DFT results

At the HISS level, Ga5InP3Sb3 in P3m1, No. 156 (in the unit cell of InGa5P3As3) shows a computed band gap of 0.00 eV.
At the GFN1-xTB (tight binding) level, MoW2TiS2Se6 in Pmm2, No. 25 (remark: doubtful: it relaxed to a cell whose proportions differ from the given one's by over 8%) shows a computed band gap of 0.00 eV.
At the HISS level, In2ScYN4 in P4mm, No. 99 (biaxially strained by +1% in the (001) plane) shows a computed band gap of 2.06 eV.
According to HSE06+D3(BJ), ZnSiN2 in R3m (-1.5% biaxial strain in the (10-10) plane, other dimensions held) has a computed band gap of 2.12 eV.
According to HISS+SOC, CdNbBr4 in C2/m, No. 12 (in the unit cell of NbCdI4) has a computed band gap of 0.00 eV.
At the DFT (PBEsol) level, dilead trioxide in P2_1/c, No. 14 (12 GPa) shows a computed band gap of 1.00 eV.
At the evGW@r2SCAN level, ordered Mg0.5Zn0.5O in I4_1/amd, No. 141 shows a computed band gap of 5.07 eV. Experiment gives Mg0.5Zn0.5O (alloy) a band gap of 4.5 eV (film).
According to hybrid DFT (HSE06), hafnium lead carbide MAX phase (biaxially strained by -0.75% in the (0001) plane) has a computed band gap of 0.00 eV.
At the DFT (r2SCAN) level, Na2LiWO3F3 in R3 shows a computed band gap of 4.99 eV.
According to HISS, LuAgO in P4/nmm has a computed band gap of 0.00 eV.
At the M06-SX level, barium aluminum niobate in Fm-3m, No. 225 (uniaxial strain ε = +2% along [111]) shows a computed band gap of 4.98 eV.
At the DFT (LDA) level, AgGeSeS2 in C2/m, No. 12 (+3% biaxial strain parallel to (001), zero out-of-plane strain) shows a computed band gap of 0.00 eV.